Simulation summary

crystal	system	theory	remark	reaction energy of the ligand's uptake [eV]
fluorinated ($\bar{1}$11) surface of monoclinic HfO$_2$ with 18.3 F atoms per nm²	reaction Hf(PEt3)* + PEt3(g) → Hf(PEt3)2* at a top Hf atom (originally bonded to 6 F; already out on the surface, 6.3 Å from its lattice site), surface: rebuilt, cell area: 1.31 nm²	HSE06-D3(BJ)//r2SCAN+rVV10	not checked against measurements; crowded by its periodic images; the surface has many rebuilt forms, and lower ones may exist; the surface is metastable, as it has a lower form	-1.72
HfF$_4$ ($\bar{1}$11) surface	reaction HfCl* + F* + HCl(g) → HfCl2* + HF(g) at a top Hf atom (originally bonded to 6 F), in-plane supercell area: 1.78 nm2	r2SCAN+rVV10	not checked against measurements	0.22
ScF3(100) at its sixfold site	reaction Sc(HCOO)2* + F* + HCOOH(g) → Sc(HCOO)3* + HF(g) at a top Sc atom (originally bonded to 6 F), 1.62 nm² cell	RPBE//r2SCAN+rVV10	not checked against measurements; a state may be metastable	0.69
fivefold site on the (01$\bar{1}$2) surface of GaF$_3$	reaction Ga* + F* + Htfac(g) → Ga(tfac)* + HF(g) (tfac = trifluoroacetylacetonate) at a top Ga atom (originally bonded to 5 F), in-plane supercell area: 2.01 nm2	RPBE//r2SCAN+rVV10	not checked against measurements	0.42
6-fold site of α-AlF$_3$(01$\bar{1}$2)	reaction Al* + F* + Hacac(g) → Al(acac)* + HF(g) at a top Al atom (originally bonded to 6 F), in-plane supercell area: 1.92 nm2	HSE06-D3(BJ)//r2SCAN+rVV10	not checked against measurements	-1.23
CoCl$_2$(10$\bar{1}$4) with one added CoCl$_2$ unit	reaction Co* + CH3CN(g) → Co(CH3CN)* at the added Co atom (originally bonded to 4 Cl), in-plane supercell area: 1.49 nm2	RPBE//r2SCAN+rVV10	not checked against measurements; its electronic state is in doubt	-0.87